Calculated properties

Formula  Symmetry  Case  Functional  Remark  Calculated energy gap [eV]  experiment
C₁₄H₁₀N₄O₄  P1̄, triclinic  P = 0.5 GPa  HSE06+D3  -  4.24  -
HfO₄Sn  P4̄m2, tetragonal  P = 12 GPa  HSE06 hybrid DFT  -  3.57  -
Cu₄PdSr  P6̄m2, hexagonal  -  r2SCAN meta-GGA  -  0.00  -
AlGa₃SeTe₃  Cm, monoclinic  biaxially strained by +0.5% in the (001) plane  PBE0  -  2.01  -
TiNb2TaC4  P2/m  -  BEEF-vdW  -  0.00  -
Cl₂O₂Te  Fdd2, orthorhombic  -  HSE06+D3(BJ)  -  3.69  -
zeta-FeZn₁₃  -  biaxially strained by -1.2% in the (001) plane  HSE06 hybrid DFT  -  0.00  -
CuGe₄La₂Ni  Amm2, orthorhombic  -  DFT (PBEsol)  -  0.00  -
Cd₂MgS₆Zn₃  P3m1, trigonal  +2% equibiaxial strain in (112̄0), other strain components zero  GW (G0W0 from PBE)  -  2.31  -
Li2LuMnSe4  P2/m  -  HSE06 hybrid DFT  -  0.00  -
antiperovskite Ba₃OSn  -  biaxially strained by +1.2% in the (110) plane  PBE0-1/3  doubtful: the k-mesh, or the interpolation on it, may be too coarse  0.64  -
Lu3As2Se  P-3m1  -  DFT (PBEsol)  -  0.00  -
chalcopyrite BCuSe₂  -  -  r2SCAN meta-GGA  -  1.72  -
Ti7Nb6  R-3m  -  DFT (PBEsol)  -  0.00  -
Rh2O3(II)-type ferric oxide  -  biaxially strained by -1.5% in the (100) plane  HSE06 hybrid DFT  -  2.15  unstrained Fe2O3 (hematite, R-3c): band gap 2.2 eV
Sc8AlInBi2N4  Imm2  +1% biaxial strain in the (001) plane  HSE06 hybrid DFT  -  0.00  -
PtRu₇W₂  P3m1, trigonal  -  HSE06 hybrid DFT  -  0.00  -
W3VSe8  P-6m2  -1.6% biaxial strain in the (10-10) plane  PBEsol+DMFT  -  0.00  -
Ir3Al  I4/mcm  at 15 GPa  MS-PBEl  -  0.00  -
As3N5  C2/c  on the lattice of P3N5  vdW-DF-C09  -  2.79  -
MoNb₂P₅Ta₂  P6̄m2, hexagonal  -1.5% [112̄0] uniaxial strain  r2SCAN meta-GGA  -  0.00  -
Mn2FeCoC4  I-4  -  HSE06 hybrid DFT  -  0.00  -
Al₆NiRh₃  Amm2, orthorhombic  -  PBEsol+DMFT  -  0.00  -
arsenic pentachloride  C2/m, monoclinic  P = 1 GPa  HSE06+D3  -  2.34  -